Computed values

formula; symmetry; system; functional; remark; result
3C-SiC; F-43m; B on C's site, net spin 2 μB at charge +1 and 1 μB at charge 0; HISS; "from an extrapolated curve; such barriers missed their lab check, and real ones can be far lower"; classical e⁻ capture barrier (CCD curve crossing, q_initial = +1) 1.53 eV
monoclinic HfO2; P21/c; Sc on Hf's site next to a vacancy of O, on the O site with 3 Hf neighbours at a mean 2.08 Å, net spin 0 μB at charge +1 and 1 μB at charge 0, in a metastable form at charge 0; DFT-HSE06; "the host also self-traps holes; such barriers missed their lab check, and real ones can be far lower"; "hole capture barrier Eb (classical, CCD, initial charge state q = 0) 1.86 eV; hole capture barrier from Marcus theory (initial charge state 0) 1.57 eV"
zinc-blende boron arsenide; -; Sc_B, net spin 1 μB at charge +1 and 0 μB at charge 0; DD-r2SCAN; "it has rearranged away from the named sites; from an extrapolated curve; such barriers missed their lab check, and real ones can be far lower"; "hole capture barrier Eb (classical, CCD, initial charge state q = 0) 0.06 eV; hole capture barrier from Marcus theory (initial charge state 0) 0.04 eV"
monoclinic zirconium dioxide; -; Au_Zr, net spin 0 μB at charge +1 and 1 μB at charge 0; DFT-r2SCAN; "one charge is never the lowest (negative U); the carrier changes its orbital on the way; one vibration describes it poorly; from an extrapolated curve; such barriers missed their lab check, and real ones can be far lower"; "classical e⁻ capture barrier (CCD curve crossing, q_initial = +1) 0.00 eV; Marcus barrier for conduction-band electron capture by the +1 charge state 0.00 eV"
gallium(III) nitride (GaN); -; Be_Ga–Ca_Ga complex, net spin 1 μB at charge -1 and 0 μB at charge -2; DD-r2SCAN; "the pair isn't bound at some charges; from an extrapolated curve; such barriers missed their lab check, and real ones can be far lower"; hole capture barrier Eb (classical, CCD, initial charge state q = -2) 0.47 eV
theta-aluminum oxide; -; Si_Al, on the Al site with 4 O neighbours at a mean 1.77 Å, net spin 0 μB at charge +1 and 1 μB at charge 0; DFT-r2SCAN; "one charge is never the lowest (negative U); from an extrapolated curve; such barriers missed their lab check, and real ones can be far lower"; "classical e⁻ capture barrier (CCD curve crossing, q_initial = +1) 0.54 eV; Marcus barrier for conduction-band electron capture by the +1 charge state 0.54 eV; hole capture barrier from Marcus theory (initial charge state 0) 0.72 eV"
HZO (HfZrO4); Pc; Y_Zr–V_O complex, on the O site with 1 Hf + 2 Zr neighbours at a mean 2.11 Å, net spin 0 μB at charge +1 and 1 μB at charge 0; DFT-HSE06; "the host also self-traps holes; such barriers missed their lab check, and real ones can be far lower"; "hole capture barrier Eb (classical, CCD, initial charge state q = 0) 2.00 eV; hole capture barrier from Marcus theory (initial charge state 0) 1.58 eV"
cadmium telluride (CdTe); -; Re_Cd, net spin 0 μB at charge +1 and 1 μB at charge 0, in a metastable form at charge 0; DFT-HSE06; "a lower electronic state was found; such barriers missed their lab check, and real ones can be far lower"; "classical e⁻ capture barrier (CCD curve crossing, q_initial = +1) 0.00 eV; Marcus barrier for conduction-band electron capture by the +1 charge state 0.00 eV; hole capture barrier Eb (classical, CCD, initial charge state q = 0) 1.35 eV; hole capture barrier from Marcus theory (initial charge state 0) 1.25 eV"
rutile germania; P42/mnm; Mo_Ge, net spin 0 μB at charge +2 and 1 μB at charge +1; DD-r2SCAN; such barriers missed their lab check, and real ones can be far lower; "classical e⁻ capture barrier (CCD curve crossing, q_initial = +2) 1.54 eV; Marcus barrier for conduction-band electron capture by the +2 charge state 1.98 eV; hole capture barrier Eb (classical, CCD, initial charge state q = +1) 0.02 eV; hole capture barrier from Marcus theory (initial charge state +1) 0.00 eV"
MgO; Fm-3m; Co on Mg's site, net spin 1 μB at charge +2 and 0 μB at charge +1; DD-r2SCAN; "the spin is unsure; a lower electronic state was found; such barriers missed their lab check, and real ones can be far lower"; "hole capture barrier Eb (classical, CCD, initial charge state q = +1) 0.02 eV; hole capture barrier from Marcus theory (initial charge state +1) 0.01 eV"
tetragonal STO; I4/mcm; Au_Ti, net spin 1 μB at charge -2 and 0 μB at charge -3; DD-r2SCAN; "one charge is never the lowest (negative U); one vibration describes it poorly; depends on the cell's size; may include a distortion of the host itself; such barriers missed their lab check, and real ones can be far lower"; "classical e⁻ capture barrier (CCD curve crossing, q_initial = -2) 0.20 eV; Marcus barrier for conduction-band electron capture by the -2 charge state 0.03 eV; hole capture barrier Eb (classical, CCD, initial charge state q = -3) 0.49 eV; hole capture barrier from Marcus theory (initial charge state -3) 0.10 eV"
alpha-quartz silicon dioxide; -; Hf_Si–F_i complex, net spin 0 μB at charge +1 and 1 μB at charge 0, in a metastable form at charge +1; DD-r2SCAN; "the same atoms are lower as another defect; a lower electronic state was found; one vibration describes it poorly; from an extrapolated curve; such barriers missed their lab check, and real ones can be far lower"; classical e⁻ capture barrier (CCD curve crossing, q_initial = +1) 0.68 eV
zinc-blende GeSi; -; Ir_Si, an ordered alloy, net spin 0 μB at charge +1 and 1 μB at charge 0; DFT-r2SCAN; "from an extrapolated curve; such barriers missed their lab check, and real ones can be far lower"; hole capture barrier Eb (classical, CCD, initial charge state q = 0) 0.28 eV
zinc(II) selenide (ZnSe); -; Ge_Zn, net spin 0 μB at charge +2 and 1 μB at charge +1; DD-r2SCAN; "from an extrapolated curve; such barriers missed their lab check, and real ones can be far lower"; classical e⁻ capture barrier (CCD curve crossing, q_initial = +2) 0.45 eV
gallium(III) arsenide (GaAs); -; Sn_Ga–V_As complex, net spin 1 μB at charge +1 and 0 μB at charge 0, in a metastable form at charge +1; DD-r2SCAN; "one charge is never the lowest (negative U); one vibration describes it poorly; such barriers missed their lab check, and real ones can be far lower"; "classical e⁻ capture barrier (CCD curve crossing, q_initial = +1) 0.27 eV; Marcus barrier for conduction-band electron capture by the +1 charge state 0.04 eV; hole capture barrier from Marcus theory (initial charge state 0) 0.00 eV"
zinc(II) oxide (ZnO); -; As_O, net spin 1 μB at charge 0 and 0 μB at charge -1; DFT-HSE06; "from an extrapolated curve; such barriers missed their lab check, and real ones can be far lower"; hole capture barrier Eb (classical, CCD, initial charge state q = -1) 0.77 eV